Calculated properties

Within r²SCAN+rVV10, a neutral Se atom on Ge's site in clean Ge(001)-2×1 at an in-plane strain of −3.0% (1.20 nm² supercell) is found to have a mean length of the Se atom's bonds to the host (in the ninth atomic layer) of 2.58 Å.